1. Er3Cu4Ge4 (Immm), (011) surface: r²SCAN surface energy 1.4 J/m^2